Calculated properties

| Crystal | Symmetry | Case | Functional | Result |
|---|---|---|---|---|
| Sn3RhIr2Mg3 | P-62m | neutral Rh self-interstitial (Rh(i)), 27-atom cell | HSE | average DOS within approximately ±0.4 eV of the Fermi level 0.348 states/eV per atom |
| In2Pt5 | Cccm | neutral In antisite on the Pt site (InPt) (site 1 of 3), 28-atom cell, Pt-rich | r²SCAN | defect formation energy 1.46 eV |